First-principles data

Q: What does RPBE//rev-vdW-DF2 give for the reaction Mo(acac)2* + O* → Mo(acac)* + CH3C(O)2CHC(CH3)O* on Mo(321) (acac: acetylacetonate) (remark: a much lower path may exist; only an estimate, as no saddle converged)?
A: The reaction barrier referenced to the separately adsorbed reactants is 2.04 eV.

Task: estimate the HSE06 ΔSCF on r2SCAN+rVV10 geometries result for a C atom (in C4H12NSi; bonded to 3 H and C; one of 3 alike) of the adsorbed product of the step O-H* + SiH2(NHtBu)2 → O-SiH2(NHtBu)* + tBuNH2 on low-cristobalite SiO2 (101) facet terminated by single silanols at 4.9/nm² (coverage 0.61 per nm²) (remark: its lab check passed, but had no case like this; the product may have lower forms).
Answer: C 1s XPS peak position on a binding-energy scale zeroed at the adsorbate-free surface's vacuum level and calibrated with one measured line 290.32 eV

Q: What does PBE0-D3(BJ)//ωB97X-D3(BJ) give for the gas-phase electron-impact dissociative ionization e + ZrCl3(OSiH3) → ZrCl3⁺ + SiH3O + 2e (remark: not checked against measurements)?
A: The thermodynamic energy threshold E_thr at 0 K is 13.36 eV.

Task: estimate the r2SCAN+rVV10 result for ZB AlN containing 25% neodymium (cation basis) (stress-free, one quasi-random Al36Nd12N48 cell).
Answer: Q_Bader(Al), mean 2.47 e, Q_Bader(Nd), mean 1.81 e and Q_Bader(N), mean -2.31 e

Q: What does r2SCAN+rVV10 give for the reaction HfCl4 → HfCl4* (between the inhibitors) at a full inhibitor layer of (dimethylamino)trimethylsilane (bound by SiMe3(NMe2) + H* → SiC3H9* + C2H7N; 3.4 per nm²), less one molecule per cell, on amorphous InGaZnO4 with 6.9 OH per nm² (1.16 nm² cell) (remark: not checked against measurements; one patch of a glass that a learned potential made; the slab has a lower form)?
A: The reaction energy with the products still adsorbed, referenced to the separated reactants is -2.24 eV.

Task: estimate the r2SCAN+rVV10 result for Sc-doped wurtzite AlN with Sc on 33.3% of cation sites (stress-free, one quasi-random Al32Sc16N48 cell).
Answer: mass per unit volume 3.390 g/cm³, ω_eff,⊥ of the polar phonons (⊥ c) 614 1/cm and effective polar phonon frequency parallel to c 494 1/cm

Q: What does r2SCAN+rVV10 with HSE06 band edges give for an O substitutional on Sb in aluminum antimonide (AlSb) (with the pure elements as reservoirs) (remark: not checked against measurements)?
A: The midgap formation energy is -1.54 eV and the thermodynamically stable charge state at EF = E_VBM + Eg/2 is -1 e.

Q: What does rev-vdW-DF2 give for the dissociation of adsorbed CCHCHCHCH(C)O into adsorbed CCHCCHCH(C)O and H on Ru(10-15) (remark: not checked against measurements)?
A: The ΔE_rxn (species adsorbed separately) is 0.42 eV.

Task: estimate the non-spin-polarized r2SCAN+rVV10//rev-vdW-DF2 result for the reaction CH2C* → CH2* + C* on MnP-type RhSi(011) (remark: the same calculation in rev-vdW-DF2 missed its lab check; these minima needn't be the lowest).
Answer: activation barrier of the forward step, referenced to the local minimum just before the saddle point 1.450 eV and reverse reaction barrier, Eb,rev, from the minimum reached by downhill relaxation from the TS to the product side 0.190 eV

Task: estimate the HSE06 on r2SCAN geometries result for an H atom (neighbours In at 1.83 Å (which has 4 O), In at 1.98 Å (5 O); nearest O at 2.44 and 2.54 Å) at an O vacancy holding two H (charge 0; as two H on metals; the missing O was bonded to 4 In; nearest metals In at 2.1 Å, In at 2.1 Å, In at 2.3 Å, In at 2.5 Å and In at 3.5 Å) in amorphous In-Zn-O with In:Zn = 1:1 (remark: such values missed their lab check, which had only other elements; a learned potential made the glass; includes a lasting rearrangement of the glass).
Answer: C_Q(²H) 0.067 MHz and EFG asymmetry parameter η 0.13

Q: What does vdW-DF2 give for NH3 adsorbed on bare TiN(111), ending in Ti (coverage 1.08 per nm², intact)?
A: The d_min(N_ads-Ti_surf) is 2.31 Å.

Task: estimate the rev-vdW-DF2 result for the dissociation of adsorbed HCOOH into adsorbed HCOO and H on W(110) (remark: this method missed its lab check).
Answer: activation barrier relative to the adsorbed reactant 0.69 eV and transition-state energy referenced to the vapour-phase reactant -1.11 eV

Q: What does harmonic transition-state theory on optB88-vdW//rev-vdW-DF2 give for the reaction SiH3Br* → SiH3* + Br* on Si-terminated Mo5Si3(110) (remark: the same calculation in rev-vdW-DF2 missed its lab check on barriers; the barrier may be too low, as DFT didn't follow the whole path; it probably has a faster way to split)?
A: The lg(k_fwd/s⁻¹) at 200 °C is 7.1, the lg(k_fwd/s⁻¹) at 300 °C is 8.1, the lg(k_fwd/s⁻¹) at 400 °C is 8.8, the log10(k_rev/s⁻¹) at 300 °C, per site at unit coverages is -1.3 and the log10 of the reactive sticking probability at 300 °C is 0.0.

Q: What does r2SCAN+rVV10 give for the reaction Hf(OtBu)4 → Hf(OtBu)3* + OtBu* (Hf(OtBu)4 = tetrakis(tert-butoxo)hafnium) at a full inhibitor layer of 3-hexyne (bound by hexyne → C6H9* + ½ H2; 2.7 per nm²), less one molecule per cell, on clean copper (111) surface (1.48 nm² cell) (remark: the inhibitors move aside, over an unknown barrier)?
A: The transition-state Bader charge of the reacting Cu atom is 0.51 e, the transition-state Bader charge of the reacting Hf atom is 2.53 e and the transition-state Bader charge of the reacting O atom is -1.14 e.

Task: estimate the ωB97M-V//PBE0-D3(BJ) result for the gas-phase reaction Al(SiH3)Cl2 → AlCl2 + SiH3 (remark: not checked against measurements).
Answer: ΔH_diss(298 K) of the bond 299.7 kJ mol⁻¹, G(products) − G(reactants) at 298 K and 1 bar 252 kJ mol⁻¹, G(products) − G(reactants) at 500 K and 1 bar 219 kJ mol⁻¹ and G(products) − G(reactants) at 700 K and 1 bar 186 kJ mol⁻¹

Task: estimate the ωB97M-V//ωB97X-D3(BJ) result for the gas-phase reaction RuO4 + SiH(OSiH3)3 → RuH(O)3(OSi(OSiH3)3) (second reactant: a molecular model of a hydride; surface modeled: silica) (remark: not checked against measurements; a species has a lower, rearranged form).
Answer: ΔrH(298 K) -61.2 kJ mol⁻¹, reaction Gibbs free energy (T = 100 °C, p = 1 bar) -4.0 kJ mol⁻¹, reaction Gibbs free energy (T = 200 °C, p = 1 bar) 12.2 kJ mol⁻¹, reaction Gibbs free energy (T = 300 °C, p = 1 bar) 28.3 kJ mol⁻¹ and reaction Gibbs free energy (T = 400 °C, p = 1 bar) 44.3 kJ mol⁻¹